vdW-DF-C09 predicts that intermetallic PtIn5 (110) (I4/mcm) (film thickness 10.5 Å) has an E_vac − E_F of 3.9 eV. SOGGA predicts that a (11-20) slab of strontium tin germanide (SrSn2Ge2) (thickness: approx. 10 Å, indexing: ordered cell, substitution: Al for outermost Sn) has an E_vac − E_F of 3.4 eV. DFT (r2SCAN) predicts that intermetallic PdAl3 (100) (Pnma) (film thickness 6.7 Å) has an E_vac − E_F of 4.1 eV. HISS predicts that the (100) surface of YTi2Al4 (I4/mmm) (3.4 Å film) has an E_vac − E_F of 4.5 eV. DFT (LDA) predicts that a (0001) slab of intermetallic Pt2Au (thickness ≈ 14 Å, indexed as {111} in the underlying cubic cell, Pd substituted for the outermost Pt) has an E_vac − E_F of 5.7 eV. r2SCAN+SOC gives Sc6GeS5 (010) (C2/m) (film thickness 11.0 Å) an E_vac − E_F of 2.9 eV. SG4 predicts that a (100) slab of intermetallic Pd8CuIn2 (thickness: approx. 13 Å, indexing: ordered cell, substitution: Ag for outermost In) has an E_vac − E_F of 4.6 eV. hybrid DFT (HSE06) gives the (10-10) face of iron aluminum silicide (FeAl6Si2) (P-62m) (film thickness 11.5 Å) an E_vac − E_F of 3.8 eV. DFT (r2SCAN) predicts that the (10-10) surface of Ag5Cu4 (P31m) (4.1 Å film) has an E_vac − E_F of 4.3 eV. hybrid DFT (HSE06) gives the (100) surface of Rb2NaHgF6 (I4/m) (9.2 Å film) an E_vac − E_F of 8.0 eV. DFT (PBEsol) predicts that intermetallic Pt2AgGa2 (100) (P4/mbm) (film thickness 11.1 Å) has an E_vac − E_F of 5.0 eV. When VB2 (P6/mmm) is measured, the work function is 3.88 eV (probably effective work function, type uncertain, thermionic emission). r2SCAN+D3(BJ)-ATM predicts that hexagonal VB2 (10-11) (film thickness 15.6 Å) has an E_vac − E_F of 4.7 eV.